Simulation summary

## γ′-Ni3Al [Pm-3m], +1.6% uniaxial strain along [111]
AM05 results
mean Fermi velocity: 2.032 10⁵ m/s

## MoNiAg2Al6 [Amm2]
r²SCAN results
volume: 15 Å³/atom